Simulation summary

At the r2SCAN level, AgIrSbO$_{6}$ (space group P-31c) shows a magnetic moment per atom of 0.00 μB/atom.
At the r2SCAN+rVV10 level, Tl$_{5}$SbSe$_{4}$Cl$_{2}$ (space group Amm2) shows a selenium 4p occupation number per atom of 4.5, a mean energy of the filled selenium 4p states measured from the valence band edge of -2.00 eV, a chlorine 3p occupation number per atom of 5.4 and a mean energy of the filled chlorine 3p states measured from the valence band edge of -2.51 eV.
According to r2SCAN, Y$_{2}$CoAl$_{4}$Ge$_{2}$ (space group I4/mmm) (remark: metallic, and in good metals electrons carry most of the heat) has an electronic thermal conductivity κ$_{e}$ at room temperature estimated using the Wiedemann-Franz law of 35 W/m-K, a bulk/shear modulus ratio of 1.35, a longitudinal sound velocity of 6.30 km/s, a transverse speed of sound of 3.85 km/s, a mean sound speed of 4.25 km/s, a T$_{Debye}$ of 480 K and a theoretical minimum κ$_{L}$ of 1.1 W/m-K.
According to r2SCAN, Mo2CoNi (space group Pmmm) has an ε$_{2}$ at 3 eV excluding the intraband (Drude) term of 29 and an ε$_{2}$ at 5 eV excluding the intraband (Drude) term of 10.
At the r2SCAN level, ordered Hf$_{0.5}$Ti$_{0.5}$V$_{2}$ (space group F-43m) shows a hafnium 5d density of states at the Fermi energy per eV per hafnium atom of 1.02, a titanium 3d density of states at the Fermi energy per eV per titanium atom of 2.01 and a vanadium 3d density of states at the Fermi energy per eV per vanadium atom of 0.94.
According to r2SCAN+rVV10, cubic CsSnCl3 (space group Pm-3m) has a conduction-band density-of-states effective mass of 0.89 m_e, a N$_{c}$ at room temperature of 2.1e+19 per cm³, an energy offset of the second conduction band from the first of 0.00 eV, a m$_{h}$* of 0.093 m_e, a density of states effective mass of holes of 0.086 m_e and an effective density of states for holes at room temperature of 6.4e+17 per cm³.
At the r2SCAN level, Pd2ZnSi (space group Cmcm) shows an ε$_{2}$ at 3 eV excluding the intraband (Drude) term of 10 and an ε$_{2}$ at 5 eV excluding the intraband (Drude) term of 7.1.
According to r2SCAN+rVV10 shifted to the HSE06 gap, BaYCuTeS$_{2}$ (space group Cmcm) has a static refractive index n(0) of 2.52, a high-frequency dielectric constant of 6.33, a refractive index n (λ = 589 nm) of 2.73, a long-wavelength birefringence of 0.082, a 589 nm birefringence of 0.103 and a lowest photon energy with direct absorption coefficient α$_{dir}$ ≥ 1 μm⁻¹ of 2.42 eV.